Task: estimate the SOGGA11 result for tetragonal Ag3Ba2LiY2 (I4mm, tetragonal) (-0.5% uniaxial strain along [001]).
Answer: volume 31.1 Å3/atom

Task: estimate the DFT-PBEsol result for orthorhombic CoN2Ti4Zn (Amm2, orthorhombic) (remark: doubtful: the cell and its end members may not have kept one structure).
Answer: E_mix (ref. Ti2ZnN and Ti2CoN, both Cmcm) -6.700 meV/atom

Task: estimate the DFT-r2SCAN result for tetragonal CrNi5 (P4/mmm, tetragonal).
Answer: unit-cell parameter a 2.452 Å, c-axis length 10.61 Å, mass density 9.000 g/cm³, mean nearest-neighbour distance 2.450 Å and mean nearest-neighbour (NN) distance of chromium for a coordination number of 12 2.479 Å

Task: estimate the MN12-SX result for trigonal Hf3SSe2Te3 (P3m1, trigonal) (-3% biaxial strain in the (0001) plane).
Answer: calculated band gap 0.00 eV

Q: What does DFT-PBEsol give for Fr2TlInBr6 (Fm-3m) (remark: without LO-TO splitting)?
A: The highest optical phonon frequency at Γ is 167 cm^-1.

Task: estimate the DFT-PBEsol result for orthorhombic Pt2SrY (Amm2, orthorhombic) (remark: without LO-TO splitting).
Answer: highest optical phonon frequency at Γ 165 cm^-1

Task: estimate the DFT-r2SCAN result for Cs3Au2Br (Immm) (at 4 GPa).
Answer: lowest zone-center optical phonon frequency (negative if imaginary) 11.43 cm^-1

Q: What does DFT-r2SCAN give for tetragonal AlInSb2 (P-4m2, tetragonal) (+0.8% biaxial strain in the (001) plane) (remark: without LO-TO splitting)?
A: The highest optical phonon frequency at Γ is 318 cm^-1.

Task: estimate the MACE-MPA-0 (machine-learned potential) result for Sr3Al2Se6 (I4/mmm).
Answer: volume 27.3 Å3/atom

Task: estimate the PET-MAD-S 1.6 (machine-learned potential) result for tetragonal BeMgP4Si2 (I-4, tetragonal).
Answer: single-crystal elastic constant C44 62.41 GPa, isotropic Poisson ratio (VRH) 0.259, speed of sound (longitudinal, polycrystalline) 7.881 km/s, shear sound speed (polycrystalline) 4.495 km/s and Debye temperature from elastic constants 558.6 K

Task: estimate the DFT-HSE06 result for trigonal CoCu2Ni3 (P3m1, trigonal).
Answer: electronic density of states near the Fermi level (within about 0.2 eV) 0.287 states/eV per atom, degree of spin polarisation around E_F -25.27 % and largest atomic spin magnetic moment 2.075 μ_B

Q: What does PET-OMat-S (machine-learned potential) give for CsPN2 (Fd-3m)?
A: The volume is 14.2 Å3/atom.

Task: estimate the PET-OMat-S (machine-learned potential) result for tetragonal Al4GaNi (P4/mmm, tetragonal).
Answer: single-crystal elastic constant C44 53.35 GPa, isotropic Poisson ratio (VRH) 0.271, speed of sound (longitudinal, polycrystalline) 6.168 km/s, shear sound speed (polycrystalline) 3.459 km/s and Debye temperature from elastic constants 447.3 K

Q: What does HSE12s give for trigonal As2Se3 (P-3m1, trigonal) (at 1 GPa)?
A: The calculated lowest direct bandgap is 0.892 eV.
As measured, As2Se3 (phase not stated) at ambient pressure has a smallest direct gap of 2.2 eV (single crystal, optical absorption and photoconduction).

Task: estimate the r2SCAN+D3(BJ) result for rhombohedral In4SSe3 (R3m, rhombohedral) (at 0.5 GPa).
Answer: unit-cell parameter a 3.971 Å, c-axis length 49.56 Å, mass density 5.359 g/cm³, mean nearest-neighbour distance 2.608 Å, shortest center-to-vertex distance in the S coordination polyhedron 2.544 Å and maximum first-shell bond length around sulfur 2.544 Å

Task: estimate the DFT-HSE06 result for orthorhombic CaGa2Zn2 (Fmmm, orthorhombic).
Answer: electronic density of states near the Fermi level (within about 0.4 eV) 0.303 states/eV per atom and frequency of the highest optical mode at Γ in the computed cell 232.1 cm^-1

Q: What does DFT-r2SCAN give for tetragonal CdNbPt2 (P4/mmm, tetragonal)?
A: The volume is 16.6 Å3/atom.

Q: What does SevenNet-l3i5 (machine-learned potential) give for orthorhombic Al2CuGaIr2Ti3 (Amm2, orthorhombic)?
A: The bulk elastic modulus is 158 GPa.

Task: estimate the DFT-r2SCAN result for monoclinic AsCd2P2Pb2Sb (C2, monoclinic).
Answer: volume 30.0 Å3/atom

Task: estimate the DD-r2SCANH result for monoclinic Ca2GaSc3Te8 (Pm, monoclinic).
Answer: calculated lowest direct bandgap 1.684 eV

Q: What does DFT-HSE06 give for cubic Al4N3P (P-43m, cubic) (at 16 GPa)?
A: The calculated lowest direct bandgap is 0.599 eV.

Task: estimate the OFR2 result for ScIr2Ga2 (I4/mmm).
Answer: electronic density of states near the Fermi level (within about 0.2 eV) 0.482 states/eV per atom

Task: estimate the HISS result for rhombohedral Pb4S4SeSn (R-3m, rhombohedral) (-2% biaxial strain in the (0001) plane).
Answer: calculated band gap 0.30 eV

Task: estimate the PBEsol+D3(BJ) result for monoclinic CdMgTe4Zn2 (Cm, monoclinic).
Answer: hole effective mass (harmonic mean over directions) 0.235 m0